orthorhombic (Pca2_1) Hf0.5Zr0.5O2(001) ferroelectric capacitor with W(110) electrodes at zero bias, 8 cation planes thick, ordered alloy, bcc W strained to fit the film, abrupt single-domain model, polarization counted from cubic fluorite, with Al in place of all the outermost cations and 1/2 O removed for each outermost cation at its top interface; PBEsol with a finer k-mesh on r²SCAN+rVV10 geometries (remark: not checked against measurements); E_up − E_down per unit area: -0.40 J m⁻²
zero-bias junction of FE Hf0.5Zr0.5O2(001) (Pca2_1) with Ti-terminated TiN(111) on both sides, 8 cation planes thick, ordered alloy, rock-salt TiN strained to fit the film, abrupt single-domain model, polarization counted from cubic fluorite, with 1 O removed for each outermost cation at its top interface; PBEsol with a finer k-mesh on r²SCAN+rVV10 geometries (remark: not checked against measurements; an energy is sensitive to spin); E_up − E_down per unit area: 0.04 J m⁻²
orthorhombic (Pca2_1) Hf0.5Zr0.5O2(111) ferroelectric capacitor with Ru(0001) electrodes at zero bias, 6 cation planes thick, ordered alloy, hcp Ru strained to fit the film, abrupt single-domain model, polarization counted from cubic fluorite, with 1/2 O removed for each outermost cation at its top interface; PBEsol with a finer k-mesh on r²SCAN+rVV10 geometries (remark: not checked against measurements); E_up − E_down per unit area: -0.12 J m⁻²
short-circuited SrRuO3/PbTiO3/SrRuO3 (001) capacitor with a tetragonal P4mm film and SrO-terminated electrodes, 17 cation planes thick, ending in TiO2, cubic perovskite SrRuO3 strained to fit the film, abrupt single-domain model, with Zr in place of all the outermost cations at its top interface; PBEsol on r²SCAN+rVV10 geometries (remark: not checked against measurements); E_up − E_down per unit area: 0.41 J m⁻²